DFT results

Formula  Symmetry  System  Theory  Remark  Result
gas-phase dissociative ionization e⁻ + SiCpMe2 → SiMe2⁺ + Cp + 2 e⁻  -  -  ωB97M-V//ωB97X-D3(BJ)  not checked against measurements  minimum energy thermochemically required for the reaction at 0 K 9.60 eV
reaction Ru(EtCp)(dmpd)* + O* → Ru(cyclo[C(CHCH3)CHCHCHCH])(dmpd)* + OH* on Ru(10-11)  -  dmpd: 2,4-dimethylpentadienyl  harmonic transition-state theory on optB88-vdW//rev-vdW-DF2  the same calculation in rev-vdW-DF2 missed its lab check on barriers; close to its periodic image, so may depend on the cell's size  common logarithm of the rate constant of the back reaction in s⁻¹ per site, at 300 °C and unit coverages -19.6
molybdenum  Im-3m  Al_Mo-N_i pair, 108-site cell, d_pair = 3.53 Å, 2 host neighbors in common, CN(N–Mo) = 6  PBEsol on rescaled r²SCAN geometries  not checked against measurements; the interaction reaches far, so further shells and periodic images may matter  Eb (positive if bound) 0.160 eV
gaseous NbCl3  -  -  ωB97M-V//PBE0-D3(BJ)  -  ground-state spin multiplicity, M = 2S + 1 3